Simulation summary

CHGNet 0.3.0 (machine-learned potential) run on orthorhombic Cu₂GaMnSe₄ [Ama2, #40] (remark: not the ground state) finished: total-energy difference E − E(ordered I4̄2m) = 6.528 meV per atom
LDA run on AgFe2SbTe4 [Ama2] (remark: not the ground state; doubtful: it includes the strain energy of another functional's geometry) finished: total-energy difference E − E(ordered I4̄2m) = 13.19 meV per atom
r²SCAN+SOC run on MgAgZn2Se4 [C2] (remark: doubtful: it includes the strain energy of another functional's geometry) finished: total-energy difference E − E(ordered I4̄2m) = -1.415 meV per atom
r2SCAN run on orthorhombic Cu₃SbTe₄ [Pmm2, #25], Aem2 ordering (remark: doubtful: it includes the strain energy of another functional's geometry) finished: total-energy difference E − E(ordered I4̄2m) = 49.38 meV per atom
r²SCAN-L run on orthorhombic Zn₂CuGaSe₄ [Pmm2, #25] (remark: doubtful: it includes the strain energy of another functional's geometry) finished: total-energy difference E − E(ordered I4̄2m) = 36.68 meV per atom
LDA run on orthorhombic CuGa₂Te₄ [Aem2, #39] (remark: doubtful: it includes the strain energy of another functional's geometry) finished: total-energy difference E − E(ordered I4̄2m) = 3.611 meV per atom
HSE06 run on orthorhombic MgBeZn₂Se₄ [Ama2, #40] finished: total-energy difference E − E(ordered I4̄2m) = 10.54 meV per atom
r²SCAN0 run on orthorhombic ZnIn₂SnP₄ [Amm2, #38] (remark: doubtful: it includes the strain energy of another functional's geometry) finished: total-energy difference E − E(ordered I4̄2m) = 31.67 meV per atom
revPBE0 run on tetragonal Rb₂CsNbO₄ [I4̄, #82] (remark: doubtful: it includes the strain energy of another functional's geometry) finished: total-energy difference E − E(ordered I4̄2m) = 14.60 meV per atom
r2SCAN run on orthorhombic ordered Mg₀.₂₅Cd₀.₇₅Te [Pmm2, #25] finished: total-energy difference E − E(ordered I4̄2m) = -0.196 meV per atom
r²SCAN+rVV10 run on tetragonal K₂HgSiTe₄ [P4/nbm, #125], P4̄2m-ordered, unlike-pair fraction 100% (remark: doubtful: it includes the strain energy of another functional's geometry) finished: total-energy difference E − E(ordered I4̄2m) = 18.67 meV per atom
r2SCAN run on orthorhombic ordered In₀.₇₅Al₀.₂₅Sb [Amm2, #38] finished: total-energy difference E − E(ordered I4̄2m) = 7.729 meV per atom
r²SCAN-L run on monoclinic ordered Mg₀.₂₅Hg₀.₂₅Zn₀.₅Te [C2, #5] (remark: doubtful: it includes the strain energy of another functional's geometry) finished: total-energy difference E − E(ordered I4̄2m) = -6.559 meV per atom
LDA run on triclinic BeHgGe₂As₄ [P1, #1] (remark: doubtful: it includes the strain energy of another functional's geometry) finished: total-energy difference E − E(ordered I4̄2m) = 10.46 meV per atom
rMS-RPBEl run on orthorhombic ordered Cd₀.₂₅Hg₀.₇₅S [Amm2, #38] (remark: doubtful: it includes the strain energy of another functional's geometry) finished: total-energy difference E − E(ordered I4̄2m) = -0.555 meV per atom
r2SCAN run on orthorhombic MgGa₂GeN₄ [Pmm2, #25] finished: total-energy difference E − E(ordered I4̄2m) = 62.06 meV per atom
HSE06 run on orthorhombic ordered Mg₀.₂₅Cd₀.₂₅Hg₀.₅Se [Pmm2, #25] finished: total-energy difference E − E(ordered I4̄2m) = -0.121 meV per atom
SG4 run on Cu2CdHfSe4 [Ama2] (remark: doubtful: it includes the strain energy of another functional's geometry) finished: total-energy difference E − E(ordered I4̄2m) = 60.79 meV per atom
LDA run on Cu2CdTiSe4 [Amm2] (remark: doubtful: it includes the strain energy of another functional's geometry) finished: total-energy difference E − E(ordered I4̄2m) = 62.43 meV per atom
r²SCAN-L run on monoclinic AgZn₂GaS₄ [C2, #5] (remark: doubtful: it includes the strain energy of another functional's geometry) finished: total-energy difference E − E(ordered I4̄2m) = 13.01 meV per atom
PBE0 run on orthorhombic Cu₂ZnSiTe₄ [Aem2, #39] (remark: doubtful: it includes the strain energy of another functional's geometry) finished: total-energy difference E − E(ordered I4̄2m) = 4.965 meV per atom
PET-OMAD-S (machine-learned potential) run on monoclinic CuCd₂ScTe₄ [C2, #5] finished: total-energy difference E − E(ordered I4̄2m) = -1.583 meV per atom
r2SCAN run on NaZn2AlSe4 [P1] (remark: doubtful: it includes the strain energy of another functional's geometry) finished: total-energy difference E − E(ordered I4̄2m) = 25.59 meV per atom
HSE06 run on Zn4S2SeTe [C2] finished: total-energy difference E − E(ordered I4̄2m) = -10.47 meV per atom
HSE12s run on Sn4SbAs2 [P1] (remark: doubtful: it includes the strain energy of another functional's geometry) finished: total-energy difference E − E(ordered I4̄2m) = 14.69 meV per atom
HSE06 run on Ni3GeSe4 [Pmm2] (remark: doubtful: it includes the strain energy of another functional's geometry) finished: total-energy difference E − E(ordered I4̄2m) = 33.04 meV per atom
HSE06 run on orthorhombic NaCuIn₂Se₄ [Aem2, #39] (remark: doubtful: it includes the strain energy of another functional's geometry) finished: total-energy difference E − E(ordered I4̄2m) = 33.13 meV per atom
BLYP run on tetragonal BaAg₂SnSe₄ [P4̄2c, #112] (remark: doubtful: it includes the strain energy of another functional's geometry) finished: total-energy difference E − E(ordered I4̄2m) = 134.0 meV per atom